First-principles data

When Co10Ni5Pt in Immm is calculated with N12 (remark: doubtful: it includes the strain energy of another functional's geometry), the enthalpy of mixing ΔH_mix from the Cmmm end members Co5Pt3 and Co5Ni3 is -0.750 meV atom⁻¹.